First-principles data

[WC] CdAgCuGeSTe3 [P1, triclinic] (remark: doubtful: it includes the strain energy of another functional's geometry): excess enthalpy over a mechanical mixture of Cm Cu2CdGeSTe3 and Cm Ag2CdGeSTe3 = -1.087 meV per atom
[WC] Cd2AgCu3Ge2S2Te6 [P1, triclinic] (remark: doubtful: it includes the strain energy of another functional's geometry): excess enthalpy over a mechanical mixture of Cm Cu2CdGeSTe3 and Cm Ag2CdGeSTe3 = 2.598 meV per atom